Q: What does r²SCAN+rVV10 with independent particles and HSE06's gap, where absorption reaches 1 per μm give for wurtzite InP (P63mc)?
A: The photon energy at which absorption reaches 1 per μm is 1.57 eV.

Task: estimate the r²SCAN+rVV10 with independent particles and HSE06's gap, where absorption reaches 1 per μm result for As₅Li₁₁Si₆Te₂₂ (P1, no. 1) (gap: HSE06, wavelength: 589, thickness: 30) (remark: by direct transitions alone, 0.09 eV above the indirect gap).
Answer: photon energy at which absorption reaches 1 per μm 1.75 eV

Q: What does r²SCAN with independent particles and HSE06's gap, where absorption reaches 1 per μm give for LiBeAs (P4/nmm) (gap: HSE06, wavelength: 589, thickness: 500) (remark: by direct transitions alone, 1.20 eV above the indirect gap)?
A: The photon energy at which absorption reaches 1 per μm is 2.78 eV.

Task: estimate the PBE with independent particles and PBE's gap, where absorption reaches 1 per μm result for Ag₂KNbS₄ (I-42m, no. 121) (gap: own, wavelength: 589, thickness: 500).
Answer: photon energy at which absorption reaches 1 per μm 0.94 eV